{"formula": "Ca3Zn8Al3", "sg": "Immm", "xc": "r2SCAN", "density [g/cm³]": 4.64, "energy above competing phases [meV/atom]": 21, "cohesive energy [eV/atom]": 2.35, "states at Fermi level [per eV per atom]": 0.36}
{"formula": "BeZnSi2As4", "sg": "I-4", "xc": "HSE06", "calculated least direct gap [eV]": 1.77, "density [g/cm³]": 4.42, "energy above competing phases [meV/atom]": 13}